First-principles data

| formula | case | theory | remark | Ti 2p binding energy minus that of titanium substituting for hafnium in charge state 0 [eV] | initial-state component of the Ti 2p XPS chemical shift, referenced to titanium substituting for hafnium in the 0 charge state [eV] | core-hole screening contribution to the Ti 2p binding-energy shift with respect to substitutional Ti_Hf with charge 0 [eV] |
|---|---|---|---|---|---|---|
| zircon-type hafnium silicate | titanium–aluminum defect pair (TiHf–AlSi), charge -1, atom: Ti with 8 O at 1.89 to 2.29 Å, part of the defect | r²SCAN ΔSCF | such values missed their lab check, which had only other elements | -0.50 | -0.60 | 0.10 |